DFT results

* InAs [F-43m], in shear on (111) along [11-2], other stresses relaxed: GGA-PBEsol (remark: not checked against measurements) engineering shear strain at the peak stress 31.5 %
* TiAl [P4/mmm], L10 structure, in shear on (001) along [100], other stresses relaxed: RPBE (remark: not checked against measurements; in r2SCAN an instability sets in before the peak) engineering shear strain at the peak stress 21 %
* cubic rhodium monosilicide (RhSi) [#198], B20 structure, in shear on (001) along [100], other stresses relaxed: r²SCAN (remark: not checked against measurements) engineering shear strain at the peak stress 17.5 %
* rhombohedral germanium monotelluride (GeTe) [#160], polar rhombohedral structure, in shear on (11-20) along [-1101], other stresses relaxed: RPBE (remark: not checked against measurements; the structure may change to another form before the highest stress) engineering shear strain at the peak stress 10.5 %
* hexagonal tungsten monocarbide (WC) [#187], WC-type structure, in shear on (10-11) along [-12-10], other stresses relaxed: GGA-PBEsol (remark: not checked against measurements) engineering shear strain at the peak stress 21 %
* CdTe [F-43m], in shear on (001) along [110], other stresses relaxed: GGA-PBEsol (remark: not checked against measurements) engineering shear strain at the peak stress 35 %
* orthorhombic platinum monosilicide (PtSi) [#62], MnP-type structure, axes b < a < c, in shear on (010) along [100], other stresses relaxed: r²SCAN (remark: not checked against measurements; in r2SCAN the structure is unstable, or nearly so, even before it's strained; another distortion may set in much earlier; the structure may change to another form before the highest stress; earlier instabilities weren't tested; the crystal gives way abruptly) engineering shear strain at the peak stress 42 %
* cubic indium(III) antimonide (InSb) [#216], in shear on (111) along [1-10], other stresses relaxed: r²SCAN (remark: not checked against measurements) engineering shear strain at the peak stress 28 %
* orthorhombic iridium monosilicide (IrSi) [#62], MnP-type structure, axes b < a < c, in shear on (001) along [010], other stresses relaxed: r²SCAN (remark: not checked against measurements) engineering shear strain at the peak stress 13 %
* NbC [Fm-3m], in shear on (110) along [1-10], other stresses relaxed: RPBE (remark: not checked against measurements; in r2SCAN an instability sets in before the peak) engineering shear strain at the peak stress 21 %
* elemental silicon (Si) [#227], ordered alloy with N substituting for 1 of 16 Si atoms, neutral Si15N cell of symmetry R3m, in shear on (111) along [11-2], other stresses relaxed: RPBE (remark: not checked against measurements; the structure may change to another form before the highest stress; the cell distorts with no load, and only one orientation of that was followed; earlier instabilities weren't tested) engineering shear strain at the peak stress 30.2 %, change in the ideal shear strength from the pure host's -37.9 %
* cubic equiatomic cobalt-iron (CoFe) [#221], in shear on (110) along [1-11], other stresses relaxed: r²SCAN (remark: not checked against measurements) engineering shear strain at the peak stress 21 %
* tetragonal pentatungsten trisilicide (W5Si3) [#140], W5Si3-type structure, in shear on (110) along [001], other stresses relaxed: RPBE (remark: not checked against measurements) engineering shear strain at the peak stress 25.6 %
* cubic tantalum monocarbide (TaC) [#225], in shear on (111) along [11-2], other stresses relaxed: r²SCAN (remark: not checked against measurements; in r2SCAN an instability sets in before the peak) engineering shear strain at the peak stress 49 %
* hexagonal Ti2AlC [#194], MAX-phase structure, in shear on (0001) along [1-100], other stresses relaxed: GGA-PBEsol (remark: not checked against measurements) engineering shear strain at the peak stress 11.1 %